Computed values

[DFT-PBE] zinc blende ZnS (#216), +2.4% biaxial strain in the (001) plane, other dimensions held: directional harmonic mean hole mass ⟨1/m_h*⟩⁻¹ = 0.354 m_e, energy relative to the unstrained structure = 9.732 meV per atom, mean in-plane stress (negative in compression) = 3.275 GPa; vs lab value: unstrained ZnS (zincblende, F-43m): hole mass = 0.59 m_e (300 K)
[DFT-PBE] CsLiClBr (R3m), at 1 GPa (remark: doubtful): directional harmonic mean hole mass ⟨1/m_h*⟩⁻¹ = 1.350 m_e
[PBE+D3] ordered In₀.₅Al₀.₅N (#160), -1.6% uniaxial strain along [0001]: directional harmonic mean hole mass ⟨1/m_h*⟩⁻¹ = 0.348 m_e, energy relative to the unstrained structure = 3.154 meV per atom, uniaxial normal stress (compression negative) = -4.765 GPa
[DFT-PBEsol] Al2 Ga1 In1 Sb4 (#25), at 4 GPa: directional harmonic mean hole mass ⟨1/m_h*⟩⁻¹ = 0.131 m_e
[DFT-PBE] Al4 Ga1 In1 N6 (#156), +0.75% biaxial strain in the (0001) plane: directional harmonic mean hole mass ⟨1/m_h*⟩⁻¹ = 0.780 m_e
[DFT-r2SCAN] Al1 O3 Sc1 (#221): directional harmonic mean hole mass ⟨1/m_h*⟩⁻¹ = 0.660 m_e
[DFT (LDA)] Al2 Hf1 O6 Sr1 (#123): directional harmonic mean hole mass ⟨1/m_h*⟩⁻¹ = 1.701 m_e
[DFT-PBEsol] ordered Mg₀.₂₅Zn₀.₇₅O (#8), -1% uniaxial strain along [001]: directional harmonic mean hole mass ⟨1/m_h*⟩⁻¹ = 0.623 m_e, energy relative to the unstrained structure = 0.460 meV per atom, uniaxial normal stress (compression negative) = -1.136 GPa